DFT results

bare (100) face of TiN, reaction RuO4 → RuO3* + O* at a full inhibitor layer of CF3COOH (bound by CF3COOH → C2O2F3* + ½ H2; 5.6 per nm²), surface cell area 1.78 nm², p = 10 Pa / transition-state theory on rev-vdW-DF2//r2SCAN+rVV10 (remark: not checked against measurements; from a constrained structure, not a true saddle; other bonds change too; the inhibitors move aside, over an unknown barrier; the top is only an upper limit; the top may be a constrained point on the way into the layer; with estimated vibrations) / decadic logarithm of the reverse reaction rate constant, k in s⁻¹, at 250 °C: -0.8
bare Mo(110) slab, reaction [C6H13S]* + MoCl5 → Cl* + [C6H13S]MoCl4* at a full inhibitor layer of hexanethiol (bound by HexSH → C6H13S* + ½ H2; 5.9 per nm²), surface cell area 1.54 nm², p = 10 Pa / transition-state theory on r2SCAN+rVV10 (remark: not checked against measurements; each molecule is taken to wait as the bound ion; from a constrained structure, not a true saddle; the top may be a constrained point on the way into the layer; with estimated vibrations) / decadic logarithm of the reverse reaction rate constant, k in s⁻¹, at 400 °C: -1.4